* GaAlNSb (Cc): r2SCAN density 5.370 g/cm³, mean distance to the nearest neighbour 2.134 Å, lattice constant a 7.508 Å, lattice constant b 7.498 Å, lattice constant c 6.283 Å, β of the conventional cell 125.6 °
* MgPt<sub>6</sub>Pd (Fm-3m): SG4 (remark: without LO-TO splitting) highest zone-center phonon frequency 291 cm-1